HfMoN2O2 [C2/m], (110) surface, 11.2 Å film; r²SCAN+rVV10 (remark: doubtful: the cells may differ in a second way, such as a distortion that only some of them made, so their differences needn't come from the stated change); calculated minimum direct band gap: 1.840 eV
TiO2 [Pnma], (010) surface, 5.6 Å film; GGA-PBEsol; calculated band gap: 3.51 eV; vs measured: bulk TiO2 (phase not stated): band gap = 3.2 eV
As1 P7 Zr4 [Pm]; GGA-PBEsol; volume per atom: 16.6 Å3/atom
(001)-oriented beta-TaNO surface, 10.1 Å slab; DFT-LDA; valence band maximum below the vacuum level: 7.19 eV
(11-20)-oriented NiAs-type chromium antimonide surface, 8.0 Å slab; GGA-PBE; surface energy γ: 1.02 J m⁻²
Cd5 Mg1 Te6 [P3m1], point defect Cu_Cd (site 4 of 5), 1/15 substitution; r²SCAN (remark: doubtful); total spin moment per cell: 0.355 μB; maximum local spin moment: 0.090 μB
C1 Ge2 Si3 [P3m1], point defect P_Ge (site 2 of 2), 25% P-doped; DFT-LDA; density of states N(E) averaged over approximately E_F ± 0.4 eV: 0.243 states/eV per atom
scandium aluminate [R3c]; rigid-ion Morse (force field); VRH shear modulus G: 106.2 GPa; Young's modulus (Voigt–Reuss–Hill average): 272.9 GPa; elastic stiffness coefficient c11: 408.2 GPa; elastic stiffness coefficient c12: 170.7 GPa; elastic stiffness coefficient c13: 119.4 GPa; elastic stiffness coefficient c33: 302.5 GPa; vs measured: ScAlO3 (perovskite, Pnma): shear modulus = 140 GPa (isotropic aggregate)